{"formula": "SnNiPF", "sg": "P4/mmm, No. 123", "xc": "CHGNet 0.3.0 (machine-learned potential)", "remark": "without LO-TO splitting", "maximum zone-center phonon frequency (no LO-TO splitting) [cm-1]": 330}
{"formula": "FePt2Ni9", "sg": "P4/mmm", "case": "-1% uniaxial strain along [001]", "xc": "PBE", "a-axis length [angstrom]": 3.635, "cell length c [angstrom]": 10.73, "density ρ [g cm⁻³]": 11.41, "mean nearest-neighbour distance [angstrom]": 2.525, "shortest Ni–neighbor distance in the first coordination shell [angstrom]": 2.482, "longest Ni–neighbour distance in the first coordination sphere [angstrom]": 2.602}
{"formula": "Pb3CdTe4", "sg": "I4/mmm, No. 139", "xc": "LDA", "V/N [A^3/atom]": 31}
{"formula": "Y2HfTiO7", "sg": "Cm, No. 8", "case": "-3% biaxial strain in (010), no Poisson relaxation", "xc": "HSE03", "theoretical minimum direct band gap [eV]": 5.754}
{"formula": "ZnGaS2Cl", "sg": "P2/m, No. 10", "xc": "revPBE", "remark": "doubtful: it includes the strain energy of another functional's geometry", "formation energy per atom [eV/atom]": -0.5}
{"formula": "CsScBr3", "sg": "P63/mmc, No. 194", "case": "in the CsTiBr3 lattice", "xc": "PBEsol", "density of states N(E) averaged over approximately EF ± 0.2 eV [states/eV per atom]": 0.396}
{"formula": "Ti3C2Si", "sg": "P63/mmc", "xc": "PW91", "remark": "doubtful: it includes the strain energy of another functional's geometry", "formation energy per atom [eV/atom]": -0.9}
{"formula": "NbMoRuCo", "sg": "Pmmm, No. 47", "case": "+1.2% isotropic strain within the (001) plane", "xc": "PBEsol", "remark": "doubtful", "E_strained − E_unstrained [meV/atom]": 3.209}
{"formula": "PtIrSi", "sg": "F-43m, No. 216", "xc": "PET-OMat-S (machine-learned potential)", "B0 [GPa]": 224}
{"formula": "BaSr2Cl6", "sg": "P-6, No. 174", "xc": "r2SCAN", "a-axis length [angstrom]": 7.887, "cell length c [angstrom]": 4.461, "density ρ [g cm⁻³]": 3.630, "mean nearest-neighbour distance [angstrom]": 3.056, "shortest Cl–neighbor distance in the first coordination shell [angstrom]": 2.947, "longest Cl–neighbour distance in the first coordination sphere [angstrom]": 3.677}
{"formula": "layered LiMoO2", "sg": "R-3m", "xc": "r2SCAN", "V/N [A^3/atom]": 9}
{"formula": "GaVC2", "sg": "P3m1, No. 156", "case": "+1.5% [0001] uniaxial strain", "xc": "PBEsol", "V/N [A^3/atom]": 12}